DFT results

Within r2SCAN+D3(BJ), ordered LiBSe0.5S1.5 (space group C2, #5) (remark: doubtful: it includes the strain energy of another functional's geometry) is found to have a ΔH_mix relative to LiBSe2 (I-42d) and LiBS2 (I-42d) of 2.268 meV atom⁻¹.